Simulation summary

formula; space group; theory; me* [m0]
CsCeTe4; P4/nbm; r²SCAN+rVV10; 1.70
La4FeGa3O12; P-1; r²SCAN+U; 30.00
K2Pd(SO4)2; P-1, no. 2; DFT (r2SCAN); 6.20
BaFeMo2O8; C2/m, no. 12; r²SCAN+U; 2.10
IrSi3P3; P1; DFT (r2SCAN); 0.44
K3AmSi2O7; Cmcm, no. 63; DFT (r2SCAN); 17.00
KCaGeCl5; C2/c, no. 15; r²SCAN+rVV10; 1.90
GeSbTe; Pnna; r²SCAN+rVV10; 0.40
Li7B18Cl; Amm2, no. 38; DFT (r2SCAN); 0.39
C20H24N2O6; P-1, no. 2; r²SCAN+rVV10; 3.40
Fr2SCl6; Fm-3m, no. 225; r²SCAN+rVV10; 0.73
Gd2Ag2TeSe3; Cm, no. 8; r²SCAN+rVV10; 0.45